{"compound": "orthorhombic calcium cobalt oxide CaCo2O4", "space_group": "Pmmn, orthorhombic", "method": "r2SCAN+U", "magnetic moment per atom [μB per atom]": 0.00}
{"compound": "hexagonal Ni3Sn", "method": "r2SCAN meta-GGA", "magnetic moment per atom [μB per atom]": 0.00}
{"compound": "tetragonal strontium bismuth fluoride Sr3BiF4", "space_group": "P4/mmm, tetragonal", "method": "r2SCAN meta-GGA", "magnetic moment per atom [μB per atom]": 0.00}
{"compound": "monoclinic nickel molybdenum oxide Ni3Mo2O6", "space_group": "C2/m, monoclinic", "method": "r2SCAN+U", "magnetic moment per atom [μB per atom]": 0.00}